{"compound": "ScMoO4", "space_group": "Pbcn", "method": "r2SCAN", "lowest optical vibration at Γ [cm⁻¹]": 98}
{"compound": "MgFe3Cr8O16", "space_group": "P-4m2", "method": "r2SCAN+U", "lowest optical vibration at Γ [cm⁻¹]": 108}
{"compound": "ScCrTeO6", "space_group": "P321, trigonal", "method": "r2SCAN", "lowest optical vibration at Γ [cm⁻¹]": 129}
{"compound": "perovskite gadolinium orthogallate", "method": "r2SCAN", "lowest optical vibration at Γ [cm⁻¹]": 90}